DFT results

With DFT (LDA), we obtain for triclinic Al5Ga3Rh8 (P1) (P1 ordering, 50% unlike pairs) (remark: doubtful: it includes the strain energy of another functional's geometry) an energy relative to the P1 order with 58% unlike pairs of -0.268 meV/atom.